| Compound | Symmetry | Functional | Volume per atom [Å³/atom] |
|---|---|---|---|
| Ir1 V9 | C2/m | SevenNet-0 (machine-learned potential) | 13 |
| Co1 Ga4 La1 Rh2 | R-3m | GGA-PBEsol | 16 |
| Bi1 O12 Sc6 | R-3 | r²SCAN | 12 |
| Pd2 Si1 Y1 | Pnma | GGA-PBEsol | 17 |
| Br4 Cl1 Cs2 Hf1 I1 | I4mm | PET-OMat-S+D3(BJ) (machine-learned potential) | 37 |
| orthorhombic CdSnO₃ | - | r²SCAN | 12 |
| CaLa2Ag5Au | Amm2 | r²SCAN | 24 |
| Al3 As4 Cd4 Ga1 S4 | R3m | SevenNet-0 (machine-learned potential) | 24 |
| Ba4Zn2N2SbAs | Pm | PET-OMat-S (machine-learned potential) | 28 |
| Cu1 La1 Ni1 Y1 | Amm2 | GGA-PBEsol | 21 |
| Al1 Pt2 | Pnma | mBEEF | 14 |
| Ag4 Al1 Ga1 | Pm | GGA-PBEsol | 16 |